## manganese substituted for silicon at the (011) twin boundary in MnP-structured NiSi, 1.51 solutes per nm² of boundary
DFT (PBEsol) results
remark: not checked against measurements; the solute's site lies off the boundary plane
most-stable-site segregation energy, bulk NiSi same-site reference, negative when bound: 0.15 eV

## gas-phase dissociative ionization e⁻ + HfF(NMe2)2 → HfF(NMe2) + NMe2⁺ (rearranged) + 2 e⁻
PBE0-D3(BJ)//ωB97X-D3(BJ) results
remark: not checked against measurements
0 K thermochemical limit for the reaction: 9.76 eV

## amorphous In-Zn oxide (In:Zn = 5:1), In atom (neighbours O at 2.13, 2.16, 2.21, 2.22, 2.25 and 2.29 Å; nearest metal Zn at 3.09 Å; 4.9 Å from the defect) at an O vacancy with one H 2.3 Å away (charge 0; as H on metal; the missing O was bonded to 3 In; the metals nearest to the vacant site are In at 1.9 Å, In at 2.1 Å, In at 2.2 Å, In at 2.9 Å and In at 3.3 Å)
HSE06 on r²SCAN geometries results
remark: not checked against measurements; a learned potential made the glass; it may ionize in a larger cell; this method's Ga and In couplings were 30 to 70% too small in two measured radicals; the isotropic part lacks core polarization; this form is never the stable one in HSE06
¹¹⁵In isotropic hyperfine coupling constant: 92.1 MHz
¹¹⁵In hyperfine coupling tensor principal component (smallest in magnitude): 89.4 MHz
principal ¹¹⁵In hyperfine coupling constant of intermediate magnitude: 89.7 MHz
¹¹⁵In HFCC (largest-magnitude principal component): 97.3 MHz

## amorphous In-Zn oxide (In:Zn = 1:2), O atom (bonded to 2 In and 2 Zn; 3.01 Å from the defect) at an O vacancy holding two H (charge 0; as two H on metals; the missing O was bonded to 2 In and 2 Zn; nearest metals In at 2.1 Å, Zn at 2.2 Å, Zn at 2.4 Å, In at 2.8 Å and Zn at 3.0 Å)
DFT (r2SCAN) results
remark: such values missed their lab check; a learned potential made the glass; includes a lasting rearrangement of the glass
¹⁷O C_Q: 1.16 MHz
electric-field-gradient (EFG) asymmetry η: 0.77

## zero-bias junction of w-Ga0.67Sc0.33N(0001) with Si-terminated NiSi2(111) on both sides, t = 8 cation planes, chain-ordered alloy with zigzag chains of the less abundant cation, fluorite NiSi2 lattice-matched to the film by strain, abrupt single-domain model
PBEsol with a finer k-mesh on r²SCAN+rVV10 geometries results
remark: the same calculation in HSE06 missed its lab check
electron SBH at the interface on the tail side of the polarization vector: 1.50 eV
Φ_n (P pointing toward the interface): 1.38 eV
p-type SBH (polarization away from the interface): 1.54 eV
hole barrier height for polarization directed toward the interface: 1.66 eV

## Mg diffusion along the coincidence interface of Mo(110) with Ti-terminated TiN(111), matched at 14:13 surface cells, rotated by 0.8°, TiN strained by 0.2% and -2.7%
RPBE results
remark: the same calculation in r2SCAN missed its lab check; an idealized interface
energy change on segregation from the lowest-energy site in bulk Mo (negative if energetically favourable): -0.02 eV

## cubic ordered AlSb0.75As0.25 (P-43m), O interstitial, ordered alloy
r²SCAN+rVV10 with HSE06 band edges results
remark: a lower state may be missing
highest stable charge state: 1 e
q_min (lowest stable charge state): -2 e

## CH3CH(CH3)OH* → CH3CH(CH3)O* + H* on Ir(111) with 1.9 hfac ligands per nm² preadsorbed, 1.61 nm² cell, hfac: hexafluoroacetylacetonate
harmonic transition-state theory on optB88-vdW//rev-vdW-DF2 results
remark: the same calculation in rev-vdW-DF2 missed its lab check on clean surfaces' barriers; may be too fast, as any rise to the separated fragments isn't counted
log10(k_f/s⁻¹) at 200 °C: 6.0
log10(k_f/s⁻¹) at 300 °C: 7.3
log10(k_f/s⁻¹) at 400 °C: 8.2

## wurtzite GaN (P63mc), Li on the Ga site next to Ge on the Ga site, spin state with total moment 2 μB for defect charge +1 and 1 μB for defect charge 0
DD-r²SCAN results
configuration-coordinate difference ΔQ between the q = +1 and q = 0 equilibrium geometries: 1.85 amu^½ Å
maximum atomic displacement between charge states +1 and 0: 0.23 Å

## clean (0001) surface of β-Si3N4, Al atom (bonded to 3 C, and to N of the surface) of intact adsorbed AlEt3, surface concentration Γ = 0.67 nm⁻²
PBEsol ΔSCF on r²SCAN+rVV10 geometries results
remark: not checked against measurements; the surface is metastable, as it has a lower form; at best metastable, as a reacted form is lower
Al 2p3/2 CLS (reference: Al coordinated to 3 C in a free Et3Al molecule): 0.39 eV

## rutile SnO2, Co on the Sn site, charge +1, spin 1, about C2v symmetry, nucleus: Sn with 6 O at 2.06 to 2.09 Å, 3.15 Å from the atom with the most spin, mean of 2 alike
PBEsol on HSE06 geometries results
remark: the ground state is unsure; another electronic state than HSE06's; not a gapped ground state in this method; the isotropic part lacks core polarization
isotropic ¹¹⁹Sn hyperfine coupling constant A_iso: 57.7 MHz
¹¹⁹Sn dipolar hyperfine coupling T (A∥ = a_iso + 2T): -0.40 MHz

## gas-phase dissociative ionization e⁻ + BCpMe2 → BMe2⁺ + Cp + 2 e⁻
CCSD(T)//ωB97X-D3(BJ) results
remark: not checked against measurements
0 K thermochemical limit for the reaction: 9.78 eV

## oxygen interstitial near the heterointerface of an amorphous Al2O3 film on amorphous InGaZn4O7, 0.3 Å deep in the amorphous Al2O3 measured from interface #2, number of Al bonds 3 for charge 0 e and 3 for charge -2 e
HISS results
remark: one site in one model; a metastable level in HSE06; the defect moves or rebonds away from this site; not converged with the cell's size; the same calculation in HSE06 missed its lab check
E_t − E_v (0/-1), a-InGaZn4O7: 2.51 eV
E_t − E_v (-1/-2), a-InGaZn4O7: 1.92 eV

## tetragonal ordered Mg0.5Zn0.5Se (P-4m2), Te on the Se site, ordered alloy
hybrid DFT (HSE06) results
remark: a charge may not be stable
highest stable charge state: 2 e
q_min (lowest stable charge state): 0.00 e

## hexagonal TaN (P-6m2), solute Sb atoms, element-rich limits at μ_i = μ_i(pure element) or where a vacancy formation energy reaches zero, other compounds neglected
PBEsol on r²SCAN geometries results
remark: not checked against measurements
Q_int (equilibrium, Ta-rich, from the most stable site): 13.47 eV
Q_int (equilibrium, N-rich, from the most stable site): 16.14 eV

## InGaZnO4 (P2/m), N on O's site next to a vacancy of In, Ga and Zn ordered in rows, charge -1, spin 1/2, on the In site with 6 O at a mean 2.19 Å and the O site with 1 Ga and 3 In at a mean 2.15 Å, about C1 symmetry, nucleus: O with 1 N at 1.35 Å, 1 Zn at 2.10 Å and 1 In at 2.31 Å, part of the defect, 1.35 Å from the atom with the most spin
DD-PBE0 on HSE06 geometries results
remark: this charge is never the stable one
isotropic ¹⁷O hyperfine constant A_iso: -32.5 MHz
¹⁷O anisotropic HFCC A_aniso (A∥ = A_iso + 2A_aniso): -45.5 MHz
¹⁷O NQCC: -11.5 MHz
Voronoi spin population of the atom: 0.254 electrons

## amorphous phase of In-Ga-Zn-O with 10:1:1 cation stoichiometry, 12 non-hydroxyl O atoms (those within 4 Å of the defect) at interstitial H (charge +1; as a hydroxyl; nearest metals In at 2.7 Å, In at 2.7 Å, In at 2.9 Å, Zn at 3.1 Å and In at 3.1 Å)
DFT (r2SCAN) results
remark: not checked against measurements; a learned potential made the glass; without the cell's charged background, about 0.2 eV higher per unit of positive charge
average initial-state O 1s core-level binding energy shift relative to the same atoms in the defect-free structure: -0.01 eV

## C-substituted GaAlAs2 (P-4m2, 1.56% of As atoms replaced, dopant density 3.4×10²⁰ cm⁻³), ordered alloy, periodic array of neutral dopants, at the undoped r2SCAN lattice, site symmetry mm2
DFT (r2SCAN) results
remark: not checked against measurements
average bond length around C: 2.040 Å
min. NN distance of C: 2.020 Å
largest distance from C to a nearest neighbor: 2.060 Å
shift of C away from its nominal lattice site: 0.03 Å
mean undoped-host bond length at the substitution site: 2.457 Å

## the reaction SiH3CH3* → SiH2CH3* + H* on Si-terminated MnP-type RhSi(011) (axes b < a < c) precovered with 8.8 Cl per nm², 1.58 nm² cell
rev-vdW-DF2 results
remark: this method missed its lab check on clean surfaces' barriers
reverse barrier referenced to the products adsorbed separately: 0.92 eV
transition-state energy relative to the gas-phase reactant: -0.26 eV

## ceria (CeO2), Pt interstitial
DD-RSH-CAM results
remark: a lower state may be missing; spin-orbit coupling matters here, and is left out; less sure for a partly filled d or f shell; r2SCAN misplaces the host's 4f levels; this method missed its lab check
transition level (+5/+4) above E_v: 0.62 eV
transition level (+5/+4) below E_c: 4.51 eV
transition level (+4/+2) above E_v: 2.11 eV
transition level (+4/+2) below E_c: 3.03 eV

## amorphous phase of In-Ga-Zn-O with 1:3:2 cation stoichiometry, O atom (bonded to 1 In and 3 Zn; to 1 In and 2 Zn without the defect; 3.78 Å from the defect) at an O vacancy holding one H (charge -1; as H on metal; the missing O was bonded to 2 Ga and 1 Zn; nearest metals Ga at 1.5 Å, Ga at 1.7 Å, Zn at 2.3 Å, Ga at 3.2 Å and Ga at 3.3 Å)
DFT (r2SCAN) results
remark: such values missed their lab check; a learned potential made the glass; metals trap two of the electrons, and in HSE06 such forms are almost never as stable as charge +1
¹⁷O C_Q: -2.70 MHz
electric-field-gradient (EFG) asymmetry η: 0.56

## clean Ge(111)-(2×2) with adatoms, reaction H2Se(g) → SeH* + H* (dissociative adsorption; SeH goes to the Ge adatom and H to the Ge rest atom) at an adatom and the nearest rest atom (bare Ge and bare Ge), surface supercell of 1.66 nm²
r²SCAN+rVV10 results
remark: not checked against measurements
ΔE_ads before reaction (negative if bound): -0.35 eV
product energy referenced to the separated reactants: -1.37 eV

## polar Pca2₁ ZrO2 with cation-site fractions of 3.12% Ca and 3.12% W, fully relaxed Zr30CaWO64 supercell, one special quasi-random structure
r²SCAN+rVV10 results
average Bader charge of Ca: 1.58 e
average Bader charge of Zr: 2.69 e
average Bader charge of W: 3.14 e
average Bader charge of O: -1.33 e

## NaCl-type Zn0.67Mg0.33O with Ca substituting 4.17% of the cations, fully relaxed Zn30Mg16Ca2O48 supercell, one special quasi-random structure
DFT-LDA results
remark: not checked against measurements
unit-cell edge length a: 4.218 Å